| Compound | Symmetry | Case | Theory | Result |
|---|---|---|---|---|
| orthorhombic Ag₄Al₃ | Immm, no. 71 | - | MACE-MPA-0 (machine-learned potential) | formation energy from the elements -0.07 eV/atom |
| cubic Ti₂Ni | Fd3̄m, no. 227 | In_Ti defect (6-fold site), 1 in 16 | SevenNet-l3i5 (machine-learned potential) | substitutional energy 0.53 eV |